Simulation summary

Compound  Space group  System  Theory  Remark  Result
RbLiBr2  Immm  pressurized to 4.5 GPa  DFT (PBEsol)  without LO-TO splitting  top zone-centre optical mode 449 1/cm
RbMgAgTe2  I-4m2  uniaxial [001] strain of +1%  DFT (PBEsol)  -  strain energy per atom 0.289 meV/atom; uniaxial tensile stress (negative in compression) 0.299 GPa